We ran r2SCAN meta-GGA on Hg on Ga's site in beta-Ga2O3 (C2/m) (in its lowest form at each charge) (remark: the supercell may bias an open shell's anisotropy; not checked against measurements) and found that its lowest principal value of the elastic dipole tensor for q = +1, EF = E_VBM (positive = expansive) is 8.6 eV, its intermediate principal value of the elastic dipole tensor (positive = expansive) for charge state +1, Fermi level at the VBM is 11.6 eV and its maximum eigenvalue of the elastic dipole tensor Pij for q = +1 and EF = E_VBM (positive = expansive) is 13.3 eV. When gas-phase negative ion formation via e⁻ + ZrF2Cl → ZrFCl⁻ + F is calculated with B2GP-PLYP-D3(BJ)//ωB97X-D3(BJ) (remark: not checked against measurements; a ground state's spin is unsure), the minimum energy thermochemically required for the reaction at 0 K is 5.59 eV. We ran ωB97M-V//ωB97X-D3(BJ) on the gas-phase bond fission of SiH2(OH2) yielding SiH(OH2) + H (remark: not checked against measurements) and found that its energy required to break the bond at T = 0 K is 3.33 eV. We ran harmonic transition-state theory on r2SCAN+rVV10//rev-vdW-DF2 on the reaction cyclo[CH2CH2CH2CH2CH2CH]* → cyclo[CH2CH2CH2CH2CHCH]* + H* on Si-terminated C49-TiSi2(021) (axes a < c < b) (remark: the same calculation in rev-vdW-DF2 missed its lab check on barriers) and found that its log10(k1/s⁻¹), forward step, T = 200 °C is -0.7, its log10(k1/s⁻¹), forward step, T = 300 °C is 1.7, its log10(k1/s⁻¹), forward step, T = 400 °C is 3.5 and its log10 of the backward rate constant in site⁻¹ s⁻¹ at 300 °C and unit coverages is 2.3. We ran rev-vdW-DF2 on an ordered monolayer of the thiol C11H24OS (R-SH → RS* + H*, R = 11-hydroxyundecyl, H* on a surface anion) on bare anatase TiO2(101) (remark: this kind of calculation missed its lab check; at one density or more, protons moved, so the layer isn't quite the equation's product) and found that its grafting density σ with minimum energy per molecule (σ = 2.58, 3.45 or 5.17) is 2.58 molecules/nm². We ran ωB97M-V/C-PCM//B3LYP-D4 with no outer waters on C2H3O2⁻ binding to [Ce(H2O)8]³⁺ in water (giving [Ce(C2H3O2)(H2O)7]²⁺ + H2O) (ligand, in any protonation state: acetate) (remark: the same calculation in ωB97M-V/SMD missed its lab check) and found that its decadic logarithm of the complexation constant at 25 °C is 16.6. We ran HSE06 on r2SCAN geometries on an O atom (bonded to 3 In and 1 Zn at 2.07 to 2.25 Å) in low-density amorphous InGaZnO4 (5.24 g/cm³) (defect-free, quenched sample 3) (remark: such values missed their lab check; a learned potential made the glass) and found that its C_Q (e²qQ/h) of ¹⁷O is -3.18 MHz. We ran r2SCAN meta-GGA on the tantalum-containing Σ = 7 (321)[-111] symmetrical tilt boundary in body-centred cubic Mo (1.08 solute atoms per nm²) (remark: this method missed its lab check) and found that its E_seg at the most stable site (reference: most stable site in bulk Mo, negative = bound) is -0.16 eV. We ran r2SCAN meta-GGA on an In atom (neighbours O at 2.10, 2.17, 2.17, 2.25, 2.28 and 2.38 Å; nearest metal Ga at 3.05 Å; 4.31 Å from the defect) at an O vacancy (charge +1; the missing O was bonded to 1 In and 2 Ga; nearest metals Ga at 1.6 Å, Ga at 2.8 Å, In at 2.8 Å, In at 2.9 Å and Zn at 3.2 Å) in amorphous In-Ga-Zn-O (In:Ga:Zn = 1:2:1) (remark: a learned potential made the glass; this form is never the stable one in HSE06) and found that its s-projected atomic spin population (PAW sphere) is 0.004 electrons, its p-projected spin density integrated over the atomic PAW sphere is 0.000 electrons and its d-orbital spin population in the atom's PAW sphere is 0.000 electrons. When the aqueous cleavage of the Sn-O bond of Sn(CH3)(OH)2-OSn(OH)2CH3 (a cluster model of a tin-oxo resist) by H2PO4⁻ (3 further explicit waters, etchant at 1 mol/L, a path on which the metal first binds the new group) is calculated with PBE0-D3(BJ)/SMD//B3LYP-D4 (remark: this method missed its lab check; the metal has fewer neighbors than in many solids, so may react far more easily than its film; the metal may hold too few waters; ωB97M-V's barriers on metals are below measured ones; forms with a further bridge, which can be much lower, were left out), the effective activation Gibbs energy at 25 °C (maximum rise above the lowest preceding minimum, reactants included) is 31.9 kJ/mol and the log10 of the pseudo-first-order Eyring rate constant per bond in s⁻¹ at 25 °C and 1 mol/L etchant is 7.2. We ran HSE06-D3//r2SCAN+rVV10 on NF3 adsorbate on a dried a-SiO2 slab with strained, exposed Si and 1.4 free OH groups/nm² (coverage 0.69 per nm², intact) (remark: the same calculation in r2SCAN+rVV10 missed its lab check; one small patch, and a learned potential made the glass; the surface is metastable, as it has a lower form; at best metastable, as a reacted form is lower in r2SCAN+rVV10) and found that its adsorbate binding energy Eb (more negative = stronger binding) is -0.21 eV. We ran B3LYP-D4/C-PCM on the second intermediate in the aqueous cleavage of the Ge-O bond of Ge(OH)3-OSiH3 (a cluster model of SiGe's oxide) by acid hydrolysis with H3O⁺ (3 further explicit waters, etchant at 1 mol/L, associative path; at this point: adduct) and found that its Ge-O bond distance (bond to the leaving group) is 1.996 Å. When the reaction Al(CH3CH(CH2)CH3)(Me-amd)* → Al(Me-amd)* + CH3CH(CH2)CH3* on Al-terminated RuAl(100) (Me-amd: N,N'-dimethylacetamidinate) is calculated with optB88-vdW//rev-vdW-DF2 (remark: this method puts whole depositions too far uphill), the energy of reaction with all species adsorbed separately is 0.37 eV. We ran DFT (PBEsol) on the band of the bend of CH bonded to two C (mixed with the bend of CH bonded to two C and Cu; the 6th highest in wavenumber of 8 such; one mode per cell) at the reacting site after the step aniline → NHPh* + H* (aniline dissociates at a bond to H) on bare Cu(111) (0.9 nm² cell) (remark: such values missed their lab check in r2SCAN+rVV10; the product may have lower forms) and found that its ω_harm is 837 cm⁻¹. We ran PBEsol (partly with r2SCAN force constants) + T-matrix and Boltzmann transport on Ag on In's site in zinc-blende InP (F-43m) (charge -2, no free-carrier scattering, 1e20 defects/cm³) (remark: the same calculation in r2SCAN missed its lab check on dopants that give free carriers; the defect's scattering is probably a little low; the change in the bonds probably reaches beyond the atoms calculated) and found that its avg. phonon-defect scattering rate (ΔIFC only, f = 0.5 THz) is 0.033 ns⁻¹, its avg. phonon-defect scattering rate (ΔIFC only, f = 1 THz) is 1.1 ns⁻¹, its avg. phonon-defect scattering rate (ΔIFC only, f = 1.5 THz) is 28 ns⁻¹, its avg. phonon-defect scattering rate (ΔIFC only, f = 2 THz) is 39 ns⁻¹ and its avg. phonon-defect scattering rate (ΔIFC only, f = 3 THz) is 3.2 ns⁻¹. When an In atom (neighbours O at 2.05, 2.08, 2.08, 2.25 and 2.41 Å; nearest metal Zn at 2.85 Å; 5.02 Å from the defect) at an O vacancy holding one H (charge 0; as H on metal; the missing O was bonded to 2 In, 1 Ga and 1 Zn; nearest metals Zn at 1.9 Å, Ga at 2.0 Å, In at 2.1 Å, In at 2.2 Å and Ga at 3.7 Å) in amorphous In-Ga-Zn-O (In:Ga:Zn = 3:1:2) is calculated with HSE06 on r2SCAN geometries (remark: not checked against measurements; a learned potential made the glass; it may ionize in a larger cell; this method's Ga and In couplings were 30 to 70% too small in two measured radicals; the isotropic part lacks core polarization; this form is never the stable one in HSE06), the ¹¹⁵In hyperfine tensor average (Axx + Ayy + Azz)/3 is 94.0 MHz, the A_min(¹¹⁵In) (hyperfine principal value of smallest magnitude) is 93.0 MHz, the principal ¹¹⁵In hyperfine coupling constant of intermediate magnitude is 93.0 MHz and the ¹¹⁵In hyperfine interaction along the principal axis of strongest coupling is 95.0 MHz. When a free-standing (110) film of 8 cation layers cut from polar orthorhombic (Pca21) Hf0.5Zr0.5O2 (polar axis c, Hf and Zr in alternate planes, with 4 H2O taken up on each face per 37 Å² cell) is calculated with r2SCAN+rVV10 (remark: not checked against measurements), the surface stress f along the 5.06 Å cell axis (f > 0 for tension) is -0.63 N/m, the surface stress in the in-plane direction orthogonal to the 5.06 Å edge of the surface cell (positive values tensile) is -0.31 N/m and the magnitude of the surface shear stress along the 5.06 Å cell edge is 0.00 N/m. We ran HSE06 on r2SCAN+rVV10 geometries on antipolar o-ZrO2 (Pbca) with 3.12% Sr cation substitution compensated by 1.56% vacancies on the O sublattice (stress-free, one quasi-random Zr31SrO63 cell) (remark: not checked against measurements) and found that its energy relative to the polar o-phase (Pca2_1) is -7.8 meV per formula unit. We ran ωB97M-V//ωB97X-D3(BJ) on the gas-phase dissociative ionization e⁻ + InMeI2 → InI2⁺ + CH3 + 2 e⁻ (remark: not checked against measurements) and found that its minimum energy thermochemically required for the reaction at 0 K is 9.94 eV. When the reaction P(SiH3)3(g) + Cl* → P(SiH3)2* + SiH3Cl(g) (exchange with a surface group; the two bonds swap partners) at a surface Ge atom on chlorine-passivated germanium (001) surface with 2×1 periodicity (2.56 nm² cell) is calculated with transition-state theory on RPBE//r2SCAN+rVV10 (remark: not checked against measurements), the decadic logarithm of the rate per available site in 1/s, from the gas phase over the barrier, at 1 Torr and 300 °C is -21.4, the decadic logarithm of the rate per available site in 1/s, from the gas phase over the barrier, at 1 Torr and 400 °C is -18.4 and the decadic logarithm of the rate per available site in 1/s, from the gas phase over the barrier, at 1 Torr and 500 °C is -16.1. We ran ωB97X-D3(BJ) on gaseous SeOCl⁺ (singlet, cation of: chlorooxoselenium) and found that its net atomic charge of selenium in the Hirshfeld scheme is 0.88 e, its net atomic charge of oxygen in the Hirshfeld scheme is -0.09 e and its net atomic charge of chlorine in the Hirshfeld scheme is 0.21 e. When the reaction Al(C2H5)2(acac)* → Al(C2H5)(acac)* + C2H5* on Al/Ir-terminated IrAl(110) (acac: acetylacetonate) is calculated with harmonic transition-state theory on rev-vdW-DF2 (remark: this method missed its lab check on barriers; a bond is so stretched that an adsorbate may be little more than its pieces), the log10(k1/s⁻¹), forward step, T = 200 °C is 10.4, the log10(k1/s⁻¹), forward step, T = 300 °C is 10.9 and the log10(k1/s⁻¹), forward step, T = 400 °C is 11.3. When β-Ga2O3 (C2/m) with Si on 2.5% of the Ga sites (9.5×10²⁰ cm⁻³) (periodic array of neutral dopants, site beside 4 O, at the undoped r2SCAN lattice, no spin-orbit coupling) is calculated with TASK on r2SCAN geometries (remark: not checked against measurements), the EF relative to the CB edge (undoped host, rigid bands, equal number of added electrons) is 0.971 eV and the DOS at the Fermi level in the rigid-band approximation (undoped host, same electron density) is 1.8e+21 per eV per cm³. When formation of cyclo[C(CHCH3)CCHCHCH]* and H* from cyclo[C(CH2CH3)CCHCHCH]* on the Ru(10-15) facet is calculated with rev-vdW-DF2 (remark: not checked against measurements), the energy of reaction with all species adsorbed separately is -0.33 eV. When the Si-O hydrolysis step in acidic wet etching of SiO2 (modeled by the Si(OH)3-OSiH3 cluster) with aqueous H3O⁺ (no further explicit waters, etchant at 1 mol/L, associative path) is calculated with r2SCAN-D4/SMD//B3LYP-D4 (remark: this method missed its lab check; the change with temperature is unreliable; with so few waters the separated reactants lie too high, so the etchant seems too reactive), the log10 of the pseudo-first-order Eyring rate constant per bond in s⁻¹ at 80 °C and 1 mol/L etchant is 0.1 and the log10 of the pseudo-first-order Eyring rate constant per bond in s⁻¹ at 160 °C and 1 mol/L etchant is 1.5. We ran r2SCAN + one-dimensional multiphonon theory with HSE06 coupling on Sn on Ga's site next to a vacancy of Ga in wurtzite GaN (P63mc) (net spin 1 μB at charge -1 and 0 μB at charge -2) (remark: such values missed their lab check badly, and real capture can be far faster) and found that its electron trapping cross-section at 300 K, direct multiphonon mechanism, trap charge -1 before capture is 7e-20 cm². We ran RPBE//PBE0-D3(BJ) on the gas-phase reaction CH2CCHC(CH2)OH → CH2CCHC(CH2)O + H (remark: not checked against measurements) and found that its enthalpy change for the reaction at 298 K is 319.4 kJ/mol. When an O atom (bonded to 2 In and 1 Zn; to 3 In and 1 Zn without the defect; 2.82 Å from the defect) at interstitial H (charge -1; as H on metal; nearest metals Zn at 1.6 Å, In at 1.9 Å, In at 2.9 Å, Zn at 3.1 Å and In at 3.5 Å) in amorphous In-Zn oxide (In:Zn = 5:1) is calculated with HSE06 on r2SCAN geometries (remark: such values missed their lab check; a learned potential made the glass; usually not the lowest form at this charge), the C_Q (e²qQ/h) of ¹⁷O is 3.92 MHz. When a full inhibitor layer of 1,3-dimethylimidazol-2-ylidene (bound by IMe → C5H7N2* + ½ H2) on TiN(100) (clean surface) (1.78 nm² cell, 3.4 molecules per nm²) is calculated with r2SCAN+rVV10, the average C-Ti distance in the surface bonds is 2.24 Å, the mean fragment charge (Bader) for the largest adsorbed piece of a molecule is -0.57 e and the supercell dipole moment change from the uninhibited surface, positive when the positive end points to the vacuum is 1.18 e Å. When one HCl molecule in amorphous SiOC (9 at.% C, no H, modeled as Si42C10O64) (at one cell's bottleneck, in a ring of 9 Si and 9 O atoms, centred 2.43 Å from the nearest atom of the undisturbed glass, closest contact H to O 2.16 Å) is calculated with PBE0-D3(BJ) on r2SCAN+rVV10 geometries (remark: not checked against measurements; the glass is a bond-switching model; for the intact gas, which may also react with the glass; the top is approximate, as no saddle converged), the overall permeation barrier along the optimal minimum-energy path (MEP) through the glass, referenced to the isolated gas species is 0.56 eV and the diffusion energy barrier ΔE_diff (top of the easiest pathway through the glass, with the lowest-energy site as zero) is 1.10 eV. When interstitial H atom in the vicinity of the a-ZrO2/a-Al2O3 interface (2.2 Å into the amorphous Al2O3 from interface 1, bonded to 1 O at charge +1, bonded to 1 Al at charge -1) is calculated with r2SCAN meta-GGA (remark: one site in one model; the H stays a proton, with its electrons on the stack's own atoms; the same calculation in HSE06 missed its lab check), the effective correlation energy U for defect charge q = 0 is -1.23 eV. We ran HSE06 on r2SCAN+rVV10 geometries on rock-salt AlN co-doped with 12.5 at.% Zn and 4.17 at.% Mo (cation basis) (stress-free, one quasi-random Al40Zn6Mo2N48 cell) (remark: the same calculation in r2SCAN+rVV10 missed its lab check) and found that its relative energy with respect to the wurtzite phase is 307.0 meV per formula unit.